DFT results

formula & space group & system & theory & remark & net spin moment [Bohr magnetons per atom] \\
\hline
Co2PtPd & Pmmm & on the lattice of Co2PtCu & DFT (LDA) & - & 1.01 \\
Cu$_{4}$P$_{6}$N$_{12}$O & I$\bar{4}$3m, cubic & - & r²SCAN+D4 & - & 0.17 \\
Chevrel-phase UMo$_{6}$S$_{8}$ & - & +1% biaxial strain in the (10-10) plane & SOGGA11 & - & 0.13 \\
Re$_{3}$FePdNi$_{3}$ & P4mm, tetragonal & - & DFT (r2SCAN) & - & 0.49 \\
NbW2Mo3Co7 & R3m & - & DFT (r2SCAN) & - & 0.80 \\
DyLi$_{2}$Pb & Fm$\bar{3}$m, cubic & - & hybrid DFT (HSE06) & - & 1.02 \\
Hf5CrN6 & C2/m & - & DFT (r2SCAN) & not the ground state & 0.23 \\
Ni$_{3}$Pb & Pm$\bar{3}$m, cubic & on the lattice of Pd3Pb & HSEsol & - & 0.50 \\